The recoil ejection of F from the surface of AlN(10-10) with F on all top-layer Al sites and H on all top-layer N sites, one atom per site (one trajectory with 7.99 eV imparted along the outward normal to the topmost atom, F, held to the surface by 1 F-Al bond, 0.93 nm² surface cell at 0 K) was studied in r2SCAN molecular dynamics, where its kinetic energy of F along the surface normal at t = 6.2 fs equals 6.39 eV, its kinetic energy of F along the surface normal at t = 13.44 fs equals 4.35 eV, its kinetic energy of F along the surface normal at t = 20.64 fs equals 3.00 eV, its kinetic energy of F along the surface normal at t = 31.14 fs equals 1.88 eV, its kinetic energy of F along the surface normal at t = 44.64 fs equals 1.24 eV and its kinetic energy of F along the surface normal at t = 59.64 fs equals 0.93 eV.
The recoil ejection of F from the surface of initially bare Ru(0001), then modified (added F: 4.0 per nm²) (kick along the outward normal to the F atom, which has 3 F-Ru bonds to the surface and lies 0.01 Å below the highest atom, 0.76 nm² cell at 0 K, one trajectory after a recoil of 4.32 eV) was studied in r2SCAN molecular dynamics (remark: the fragment may still share charge with the slab where its flight was stopped), where its kinetic energy of F along the surface normal at t = 8.33 fs equals 3.52 eV, its kinetic energy of F along the surface normal at t = 18.15 fs equals 2.32 eV, its kinetic energy of F along the surface normal at t = 28.22 fs equals 1.54 eV, its kinetic energy of F along the surface normal at t = 43.21 fs equals 1.03 eV and its kinetic energy of F along the surface normal at t = 60.78 fs equals 0.82 eV.